Calculated properties

HSE06 on r2SCAN geometries gives the inversion domain boundary of the type IDB* on (10-10) in AlN (space group P63mc) (with 10×10²⁰ free holes per cm³) (remark: not checked against measurements; the cell has little or no gap) a fault energy per unit area of 230 mJ/m².

r²SCAN gives the twin lamella three spacings thick on (111) in cubic BeTe (space group F-43m) (for the two interfaces together) (remark: not checked against measurements) a fault energy per unit area of 23.4 mJ/m² and an unrelaxed fault energy of 25.3 mJ/m².

r²SCAN gives the coherent twin boundary on (111) in cubic InP (space group F-43m) (rotational twin) (remark: not checked against measurements) a fault energy per unit area of 9.4 mJ/m² and an unrelaxed fault energy of 9.6 mJ/m².

PBEsol on r2SCAN geometries gives the double Shockley stacking fault (6,2) on (0001) in hexagonal SiC (space group P63mc) (4H polytype, Zhdanov symbol read in the direction of the Si-terminated face) (remark: not checked against measurements) a fault energy per unit area of 20.0 mJ/m².